Computed values

cubic YH₂ (111) on rhombohedral Ga₂O₃ (0001) | r2SCAN+rVV10 | closest atomic contact across the interface: 2.40 Å | dipole potential step across the interface: -0.474 eV
double perovskite Ca₃WO₆ (001) on cubic C (100) | r2SCAN+rVV10 | closest atomic contact across the interface: 1.25 Å
orthorhombic YSi (010) on tetragonal AlInAs₂ (100) [zincblende (110)] | r2SCAN+rVV10 | closest atomic contact across the interface: 2.72 Å | dipole potential step across the interface: -2.12 eV
Fm-3m Cu(100) on P21/c Ca3WO6(001) | r2SCAN+rVV10 | closest atomic contact across the interface: 1.94 Å | dipole potential step across the interface: 2.14 eV
cubic ScPt₃ (100) on tetragonal Pb₂ZrTiO₆ (110) [perovskite (100)] | r2SCAN+rVV10 | closest atomic contact across the interface: 2.00 Å | dipole potential step across the interface: 1.52 eV
rhombohedral Bi₃Se₄ (0001) on rhombohedral CaSnF₆ (01-12) | r2SCAN+rVV10 | closest atomic contact across the interface: 2.69 Å | dipole potential step across the interface: 0.620 eV
trigonal Sm₂O₂Se (01-11) on cubic Si (100) | r2SCAN+rVV10 | closest atomic contact across the interface: 1.71 Å | dipole potential step across the interface: -1.85 eV
hexagonal TiSe (10-10) on hexagonal LiO (10-12) | r2SCAN+rVV10 | closest atomic contact across the interface: 1.74 Å | dipole potential step across the interface: 0.556 eV
tetragonal Ta₂Si (101) on tetragonal KAlF₄ (001) | r2SCAN+rVV10 | closest atomic contact across the interface: 2.00 Å | dipole potential step across the interface: 4.30 eV
orthorhombic CrB (111) on orthorhombic AlGaN₂ (010) [wurtzite (10-10)] | r2SCAN+rVV10 | closest atomic contact across the interface: 1.58 Å | dipole potential step across the interface: 0.846 eV
fcc Ag (110) on tetragonal AlGaAs₂ (112) [zincblende (110)], coincidence cell 2 | r2SCAN+rVV10 | closest atomic contact across the interface: 2.55 Å | dipole potential step across the interface: -0.467 eV
cubic RhSi (100) on cubic KBr (100) | r2SCAN+rVV10 | closest atomic contact across the interface: 2.79 Å | dipole potential step across the interface: 1.53 eV
rhombohedral Ni₃S₂ (21-31) on orthorhombic Si₂N₂O (110) | r2SCAN+rVV10 | closest atomic contact across the interface: 1.71 Å | dipole potential step across the interface: -0.418 eV
cubic Ba₃SnO (100) on ilmenite-type CaSnO₃ (10-14) | r2SCAN+rVV10 | closest atomic contact across the interface: 2.40 Å | dipole potential step across the interface: -0.824 eV
orthorhombic IrSi (101) on orthorhombic BiF₃ (010) | r2SCAN+rVV10 | closest atomic contact across the interface: 1.65 Å | dipole potential step across the interface: -0.0249 eV
spinel MgSc₂S₄ (100) on cubic C (100), coincidence cell 3 | r2SCAN+rVV10 | closest atomic contact across the interface: 1.77 Å